Calculated properties

| crystal | space group | case | method | remark | result | observed |
|---|---|---|---|---|---|---|
| Yb2Au3Sn2 | C2/m, no. 12 | neutral tin vacancy (13-fold site), 42-atom cell, from the pure elements | PBEsol | - | formation energy E_f 1.47 eV | - |
| ordered Si0.5Ge0.5 | Fmmm, no. 69 | (100) face, 13.7 Å film, hydrogen-capped | HSEsol | - | valence band maximum below the vacuum level 4.71 eV | - |
| LiGaSi | F-43m | (110) surface, 10.3 Å film | HISS | doubtful: it includes the strain energy of another functional's geometry | γ_surf 1.18 J/m² | - |
| SiBiTe3 | - | neutral antisite tellurium on the bismuth sublattice in a sheet, 30-atom cell | PBEsol | doubtful: the moment doesn't fit the electron count, so bands are partly filled on this k-mesh | net spin magnetization integrated over the cell 0.505 Bohr magnetons; largest atomic spin magnetic moment 0.161 Bohr magnetons | - |
| Y3PdIn2Al3 | P-62m, no. 189 | (10-10) face, 12.3 Å film | HSE06 | - | vacuum work function 3.53 eV | - |
| ordered In1.5Al0.5NAs | Pm, no. 6 | - | r2SCAN | - | volume 22.2 Å³ per atom | - |
| CoAu5 | P4/mmm | (101) surface, 11.1 Å film | HSE12s | - | vacuum work function 4.88 eV | - |
| SrAg3Ga | I4mm, no. 107 | (100) face, 7.0 Å film | MACE-MPA-0 (machine-learned potential) | - | γ_surf 0.63 J/m² | - |
| Rb2PdH4 | P42/mnm, no. 136 | - | AM05 | - | calculated minimum direct energy gap 3.249 eV | - |
| Ga6AsSb5 | C2, no. 5 | neutral antisite antimony on the gallium sublattice (site 3 of 3), 36-atom cell, from the pure elements | LDA | doubtful: it includes the strain energy of another functional's geometry | formation energy E_f 1.47 eV | - |
| La2ZnO2 | I4/mmm, no. 139 | carbon substituting for oxygen, 1 in 10 | r2SCAN | - | a-axis lattice constant 4.182 Å; c-axis lattice parameter 12.82 Å; mean distance between the dopant and its 4 nearest neighbours 2.378 Å; atomic volume change ΔΩ/Ω0 2.025 % | - |
| Sc4GeCBi | P21/m, no. 11 | neutral germanium self-interstitial, 28-atom cell | HISS | - | electronic density of states near the Fermi level (within about 0.4 eV) 0.323 states/eV per atom | - |
| TlCdZrF7 | Cmcm, no. 63 | neutral thallium vacancy, 40-atom cell | HSE06 | - | calculated largest eigenvalue gap in the neighborhood of the Fermi level 4.757 eV; calculated energy separation between the highest filled and lowest empty states 1.296 eV; net spin magnetization integrated over the cell 1 Bohr magnetons; largest atomic spin magnetic moment 0.455 Bohr magnetons | - |
| ScHf2B6 | P-31m, no. 162 | neutral antisite scandium on the hafnium sublattice, 27-atom cell | r2SCAN | doubtful | electronic density of states near the Fermi level (within about 0.4 eV) 0.195 states/eV per atom | - |
| ordered Zn0.375Cd0.625Se0.125Te0.875 | Pmm2, no. 25 | - | TASK | doubtful | imaginary part of the refractive index at 589 nm 0.030; real part of the complex refractive index at 193 nm 1.875; imaginary part of the refractive index at 193 nm 1.880 | - |
| HfTa2WC4 | P2/m, no. 10 | - | HSE06 | doubtful: the cell and its end members may not have kept one structure | Ta3WC4–Hf3WC4 mixing energy (R-3m endmembers as reference) -21.75 meV/atom | - |
| Ti3Pt2Zn | Pmma, no. 51 | vanadium substituting for titanium (next to 4 Pt, 4 Ti and 4 Zn), 1 in 12 | HISS | - | electronic density of states near the Fermi level (within about 0.4 eV) 0.287 states/eV per atom; spin polarisation in the vicinity of the Fermi level -8.13 %; largest atomic spin magnetic moment 2.437 Bohr magnetons | - |
| Sr3Pd6Sn3As2P | Fmm2, no. 42 | - | SOGGA | - | electronic density of states near the Fermi level (within about 0.4 eV) 0.470 states/eV per atom | - |
| LaCu2O4 | I41/a, no. 88 | neutral lanthanum vacancy, 28-atom cell, from the pure elements | r2SCAN | doubtful | formation energy E_f 11.13 eV | - |
| SrNiIn4 | Cmcm | (110) surface, 12.9 Å film | r2SCAN | - | calculated electronic band gap 0.00 eV | - |
| SrMg2O3 | Immm | - | HSE06 | - | formation enthalpy -2.72 eV atom⁻¹ | - |
| Y5Ru2Au | Fmmm, no. 69 | - | r2SCAN | - | a-axis lattice constant 10.74 Å; lattice parameter b 10.74 Å; c-axis lattice parameter 13.45 Å | - |
| Y2Si2O7 | P21/m | W substituting for Y, 1 in 8 | HSE06 | doubtful: a label or description may not fit the structure that was computed | mean distance between the dopant and its 7 nearest neighbours 2.296 Å | - |
| hexagonal close-packed tin | - | (10-11) face, 10.2 Å film | PBEsol | - | vacuum work function 4.23 eV | Sn (I41/amd): work function 4.39 eV (approximate, photoelectric threshold) |